Computed values

crystal & space group & case & method & remark & ionization energy [eV] \\
\hline
LiRhF6 & R-3 & (10-14) surface, ending in F over F, from the bulk band edges & HSE06 hybrid DFT & - & 10.60 \\
Al1 Cu1 Ge1 S4(110) & I$\bar{4}$, tetragonal & terminated by half a layer of GeS$_{2}$ over CuAlS$_{2}$, from the bulk band edges & HSE06 hybrid DFT & - & 6.68 \\
Ag2 B1 S4 Sb1(100) & Pmn2$_{1}$, orthorhombic & terminated by half a layer of Ag over S, SbBS$_{2}$, S, 2 Ag and S, from the bulk band edges & HSE06 hybrid DFT & - & 6.44 \\
Ba3FeN3 & P63/m & (0001) surface, ending in Ba3FeN3 over Ba3FeN3, from the bulk band edges & HSE06 hybrid DFT & - & 1.99 \\
Co1 F6 Sn1(01$\bar{1}$2) & R$\bar{3}$, rhombohedral & terminated by half a layer of F over 2 F and CoSn, from the bulk band edges & HSE06 hybrid DFT & - & 9.18 \\
Mg2SeS & P3m1 & (11-20) surface, ending in Mg2SeS over Mg2SeS, from the bulk band edges & HSE06 hybrid DFT & - & 6.89 \\
Cd1 Mg3 Te4(100) & P$\bar{4}$m2, tetragonal & terminated by MgCdTe$_{2}$ over Mg$_{2}$Te$_{2}$, from the bulk band edges & HSE06 hybrid DFT & - & 6.23 \\
weberite-type Pr$_{3}$NbO$_{7}$(001) & - & terminated by 2 O over PrNb, from the bulk band edges & HSE06 hybrid DFT & 4f levels left out & 6.73 \\
CuC5N2H5I & P-1 & (121) surface, ending in I over H and 2 H, from the bulk band edges & r2SCAN+rVV10 & - & 5.05 \\
K1 Na1 Nb1 O5 Pr1(101) & P4/nmm, tetragonal & terminated by Na over 2 O, from the bulk band edges & r2SCAN meta-GGA & 4f levels left out & 4.45 \\
germanium disulfide(001) & P4$_{2}$/nmc, tetragonal & terminated by S over Ge, from the bulk band edges & HSE06 hybrid DFT & - & 6.41 \\
SRO(110) & Cm, monoclinic & terminated by Sr over O and Sr, from the bulk band edges & r2SCAN meta-GGA & - & 2.76 \\